* SiH2(NMe2)2 adsorbed on Si(100)-(2×1), with one Cl on each dimer atom, molecular adsorption, coverage 0.85 nm⁻²: r2SCAN+rVV10 minimum nonbonded H(ads)···Cl(surf) distance 2.88 Å
* CoCp2 adsorbed on Si0.5Ge0.5(100)-(2×1), with one Cl on each dimer atom, coverage 0.82 per nm², intact: r2SCAN+rVV10 (remark: the gap nearly closes, so it's sensitive to the cell and method; one random arrangement of the alloy) minimum nonbonded H(ads)···Cl(surf) distance 2.84 Å, largest change in Co-C bond length on adsorption -0.058 Å, largest adsorption-induced change in C-C bond length -0.012 Å